Formula & Symmetry & Method & Theoretical optical absorption onset relative to E_g [eV] & Direct absorption onset at α = 10 μm⁻¹ [eV] & Absorption coefficient at 589 nm from direct transitions [per μm] & Ideal solar cell efficiency for a 0.5 μm thick absorber with direct absorption only [%] \\
\hline
tetragonal PdTiBaAs2 & I-4m2 & r2SCAN shifted to the HSE06 gap & 0.12 & 0.92 & 36 & 8.5 \\
monoclinic Co2IO6 & P2/m & r2SCAN+U shifted to the HSE06 gap & 0.02 & 1.85 & 12 & 26.7 \\
orthorhombic Sr3SiCl2 & Immm & r2SCAN+rVV10 shifted to the HSE06 gap & 0.15 & 1.16 & 25 & 9.5 \\
monoclinic PuCs2I4Br2 & C2/m & r2SCAN+rVV10 shifted to the HSE06 gap & 0.20 & 2.22 & 4.9 & 25.4 \\
CoAuS2 & P2/c & r2SCAN shifted to the HSE06 gap & 0.02 & 1.71 & 30 & 24.1 \\
trigonal HgLi2K3F9 & P-3m1 & r2SCAN shifted to the HSE06 gap & 0.12 & 1.78 & 27 & 29.2 \\
monoclinic C4H16I4N2O2Sn & P21/c & r2SCAN+rVV10 shifted to the HSE06 gap & 0.02 & 2.20 & 9.4 & 30.2 \\
tetragonal KTlSe2H2 & I4/m & r2SCAN shifted to the HSE06 gap & 0.38 & 3.35 & 0.00 & 6.9 \\
CaIr2O6 & P-31m & r2SCAN shifted to the HSE06 gap & 0.03 & 1.50 & 53 & 31.4 \\
(NS2)(AsF6) & C2/m & r2SCAN+rVV10 shifted to the HSE06 gap & 0.01 & 3.37 & 0.00 & 2.1 \\
monoclinic Rh3Sr2O8 & C2/m & r2SCAN shifted to the HSE06 gap & 0.05 & 1.67 & 45 & 28.4 \\
CaIrO3-type Fe2O3 & - & r2SCAN+U shifted to the HSE06 gap & 0.47 & 3.13 & 0.00 & 6.6 \\
SrPb4S5 & Immm & r2SCAN+rVV10 shifted to the HSE06 gap & 0.16 & 2.30 & 6.6 & 27.8 \\
monoclinic Rh2PbTl2O6 & C2/m & r2SCAN shifted to the HSE06 gap & 0.18 & 2.16 & 3.1 & 22.2 \\
monoclinic CrBiRbI6 & C2 & r2SCAN+U+rVV10 shifted to the HSE06 gap & 0.07 & 4.39 & 0.00 & 3.0 \\
Cs2EuMgSb2 & P-4m2 & r2SCAN+rVV10 shifted to the HSE06 gap & 0.15 & 2.24 & 6.1 & 27.2 \\
monoclinic C6H6CuIN2O & P21/c & r2SCAN+rVV10 shifted to the HSE06 gap & 0.46 & 3.53 & 0.00 & 9.2 \\
trigonal OsNaKF6 & P312 & r2SCAN shifted to the HSE06 gap & 0.03 & 7.08 & 0.00 & 2.7 \\
monoclinic VAg3O4 & - & r2SCAN shifted to the HSE06 gap & 0.59 & 3.24 & 0.00 & 7.7 \\
Ag3Sb3O6(PO4)2 & P21/c & r2SCAN shifted to the HSE06 gap & 0.75 & 5.31 & 0.00 & 5.1 \\
Ba5Sb2O2 & C2/m & r2SCAN+rVV10 shifted to the HSE06 gap & 0.07 & 2.12 & 9.1 & 27.8 \\
trigonal Pb2KCsAs2 & P3m1 & r2SCAN shifted to the HSE06 gap with spin–orbit coupling & 0.08 & 1.52 & 23 & 11.9 \\
Na2PaPo3 & C2/m & r2SCAN+rVV10 shifted to the HSE06 gap & 0.44 & 3.04 & 0.68 & 11.0 \\
monoclinic MoBa2F8 & C2/m & r2SCAN+U shifted to the HSE06 gap & 2.62 & 5.61 & 0.00 & 0.3 \\